Computed values

r²SCAN gives V5Cu (P2/m, no. 10) an a-axis length of 4.281 angstrom, a lattice parameter b of 3.022 angstrom, a c of 6.381 angstrom, a density of 6.796 g/cm^3, a nearest-neighbor distance averaged over all atoms of 2.493 angstrom and a Cu–neighbour distance averaged over the 14 closest atoms of 2.746 angstrom. GGA-PBEsol predicts that W5Mo4 (C2/m) has a density of states within about 0.2 eV of the Fermi energy of 0.511 states/eV per atom. GGA-PBEsol gives Zn2ZrTiO6 (R3, no. 146) an elastic tensor component C13 of 132.7 GPa, an elastic tensor component C33 of 263.1 GPa, an elastic tensor component C44 of 69.88 GPa, a VRH Poisson's ratio of 0.333, a polycrystalline longitudinal sound velocity of 7.200 km s⁻¹ and a S-wave velocity of the polycrystalline material of 3.602 km s⁻¹. PET-OMat-S (machine-learned potential) gives Zn3InAlSe3S3 (P1, no. 1) a S-wave velocity of the polycrystalline material of 2.349 km s⁻¹ and a ΘD (elastic) of 269.5 K. r²SCAN predicts that HfTi2InC (P4/mmm) has a calculated electronic band gap of 0.0 eV. GGA-PBEsol gives alpha-CaF2 (under uniaxial strain of +1% in the [110] direction) a static dielectric constant κ of 8. Experimentally, unstrained CaF2 (fluorite, Fm-3m) has a static permittivity of 6.81 (at 1 MHz). GGA-PBEsol predicts that Ti3ZnN (P63/mmc) has a volume of 13 Å^3/atom. r²SCAN predicts that TaNb5N3 (Cm, no. 8) has an electron-phonon resistivity at 300 K of 34 μΩ cm. HSE06 predicts that Mg2SiGeAs4 (I-4, no. 82) has a volume of 24 Å^3/atom. GGA-PBEsol gives TiSi4TaC6 (P3m1) (+1.2% biaxial strain in the (10-10) plane) a strain energy of 4.430 meV/atom and a mean biaxial stress (tension positive) of 5.151 GPa. GGA-PBEsol predicts that B2NP (P-4m2, no. 115) (biaxially strained by +2% in the (001) plane) has a lowest Γ-point phonon frequency excluding acoustic modes (imaginary reported as negative) of 398.2 cm^-1, an orientation-averaged phonon thermal conductivity at room temperature of 69.30 W/(m·K), an in-plane (⊥ c) lattice thermal conductivity at room temperature of 69.52 W/(m·K), a lattice thermal conductivity κL along c at room temperature of 68.86 W/(m·K) and an isotropic average of the lattice thermal conductivity tensor at room temperature in the absence of isotopic disorder of 72.57 W/(m·K). r2SCAN+rVV10 predicts that InAl3P3Sb (Pmm2, no. 25) has a calculated electronic band gap of 1.1 eV. r2SCAN+SOC predicts that Pt4ZnGe2 (P4/mmm) (remark: doubtful: it includes the strain energy of another functional's geometry) has a ΔEf of -0.3 eV per atom. GGA-PBEsol gives Sr2TlInBr6 (R3, no. 146) a modulus of rigidity (Hill average) of 4.72 GPa, a VRH-averaged elastic modulus E of 13.08 GPa, an elastic tensor component C11 of 29.03 GPa, an elastic tensor component C12 of 20.70 GPa, an elastic tensor component C13 of 15.82 GPa and an elastic tensor component C33 of 18.23 GPa. HSE06 gives MnGaSi (I4/mmm, no. 139) (biaxially strained by +2% in the (001) plane) a density of states within about 0.2 eV of the Fermi energy of 0.199 states/eV per atom, a strain energy of 11.25 meV/atom and a mean biaxial stress (tension positive) of 6.631 GPa. GGA-PBEsol gives Ce3FeN (Pm-3m) (remark: not the ground state; without LO-TO splitting) a maximum zone-center phonon frequency (no LO-TO splitting) of 425 cm^-1.